hexagonal AlB<sub>3</sub>N<sub>4</sub> in P-6m2; PBE+D3(BJ); volume: 10.3 Å³ per atom